{"formula": "Mg6Ir2Rh(10-10) surface", "sg": "P-3m1, no. 164", "case": "7.8 Å slab", "xc": "PET-OMAD-S (machine-learned potential)", "surface energy σ [J/m2]": 1.52}
{"formula": "CaSiN2", "sg": "I-42d, no. 122", "xc": "DFT (r2SCAN)", "E_f [eV/atom]": -1.43}
{"formula": "YScAgCu(110) surface", "sg": "P4mm, no. 99", "case": "4.8 Å slab", "xc": "hybrid DFT (HSE06)", "remark": "doubtful: it includes the strain energy of another functional's geometry", "surface energy σ [J/m2]": 1.12}
{"formula": "Ti4CuTe8", "sg": "F-43m, no. 216", "xc": "AM05", "DOS near E_F (about ±0.4 eV) [states/eV per atom]": 0.732}
{"formula": "FePt2Ni8(100) surface", "sg": "C2/m, no. 12", "case": "6.2 Å slab", "xc": "hybrid DFT (HSE06)", "magnetic moment [μ_B/atom]": 1.00}
{"formula": "ordered GaP0.2As0.6Sb0.2(010) surface", "sg": "Cm, no. 8", "case": "6.0 Å slab", "xc": "hybrid DFT (HSE06)", "mean nearest-neighbour (NN) spacing [Å]": 2.430, "film thickness measured between the outermost atomic centers [Å]": 4.848, "minimum interatomic distance [Å]": 2.330}
{"formula": "La6HfSc2", "sg": "Immm, no. 71", "xc": "LAK", "remark": "doubtful: it includes the strain energy of another functional's geometry", "E_f [eV/atom]": 0.17}
{"formula": "ordered MoSSe0.5Te0.5", "case": "Br_Se in a sheet, 1 in every 6 substituted", "xc": "r2SCAN+rVV10", "remark": "doubtful", "ionisation energy [eV]": 4.03}